{"compound": "Ba2HgAsSb", "space_group": "P21/m", "system": "(010) surface, 9.4 Å film", "method": "r2SCAN", "surface energy per unit area [J/m^2]": 0.6}
{"compound": "FrMnBr3", "space_group": "P63/mmc", "method": "PBEsol", "remark": "not the ground state", "electron effective mass [m_0]": 1.38}
{"compound": "Pt5Ni4Cu(1 1 0) surface", "space_group": "P4/mmm", "system": "slab thickness = 7.6 Å", "method": "r2SCAN", "calculated band-gap energy [eV]": 0.0}
{"compound": "Cu2SiSeTe2", "space_group": "Cmc21", "method": "HSE06", "calculated band-gap energy [eV]": 1.0}
{"compound": "SrGa6", "space_group": "P4/mmm", "system": "neutral H interstitial defect (H(i)), 28-atom supercell", "method": "LDA", "density of states within about 0.4 eV of the Fermi energy [states/eV per atom]": 0.312}
{"compound": "Mg2TaN3", "space_group": "C2/m", "method": "HISS+SOC", "calculated lowest direct bandgap [eV]": 3.097, "hole conductivity effective mass (directional harmonic mean) [m_0]": 0.519}
{"compound": "Hg3SSe2(1 0 0) surface", "space_group": "Cmc21", "system": "slab thickness = 19.2 Å", "method": "LAK", "calculated band-gap energy [eV]": 0.5}
{"compound": "Nb5Te4", "space_group": "I4/m", "system": "B on the Te site (B(Te)), sublattice concentration 1/12", "method": "r2SCAN", "density of states within about 0.4 eV of the Fermi energy [states/eV per atom]": 0.540}
{"compound": "CaPd4Ge2", "space_group": "P42/mnm", "system": "Au substituting for Pd, 1 in 16", "method": "MS0", "remark": "doubtful: it includes the strain energy of another functional's geometry", "energy of substitution [eV]": 0.5}
{"compound": "Zr2CoPt3Si4", "space_group": "P-4m2", "system": "neutral Si vacancy (V(Si)) (site 2 of 3), 40-atom supercell", "method": "PBEsol", "remark": "doubtful", "total spin magnetic moment of the cell [Bohr magnetons]": 0.000}
{"compound": "MgCd5ZnTe7", "space_group": "R3m", "system": "Cl on the Te site (Cl(Te)) (site 5 of 7), sublattice concentration 1/21", "method": "vdW-DF-C09", "calculated energy gap between occupied and unoccupied states [eV]": 0.000}
{"compound": "Ir2Co(1 0 0) surface", "space_group": "C2/m", "system": "slab thickness = 14.0 Å", "method": "PBEsol", "density of states within about 0.2 eV of the Fermi energy [states/eV per atom]": 1.313, "spin polarisation in the vicinity of the Fermi level [%]": -7.55, "highest spin moment of any atom [Bohr magnetons]": 1.483}
{"compound": "Cd6Se5Te", "space_group": "P31m", "method": "bond-order (force field)", "V/N [Å³/atom]": 28}
{"compound": "Rh2Ge", "system": "(100) slab, ~11 Å thick, outermost Rh replaced by Co", "method": "HSE06", "magnetic moment per atom [μ_B/atom]": 0.3}
{"compound": "Ti2W3N5", "space_group": "P-6m2", "system": "O substituting for N (site 2 of 3), 1 in 20", "method": "PBEsol", "energy of substitution [eV]": -0.4}
{"compound": "CoCuSn4", "space_group": "R-3m", "method": "PBEsol", "V/N [Å³/atom]": 20}